crystal & functional & remark & migration barrier of the Al_Cu–V_Cu complex in the [1-10] direction [eV] & migration barrier of the Al_Cu–V_Cu complex in the [11-3] direction [eV] & barrier to aluminum migration by an interstitial or interstitialcy mechanism along [1-10] [eV] \\
\hline
grain-boundary diffusion of Al along the Σ11 (332)[1-10] symmetric tilt boundary of fcc Cu & RPBE & the same calculation in r2SCAN missed its lab check & 0.58 & 0.90 & 0.53 \\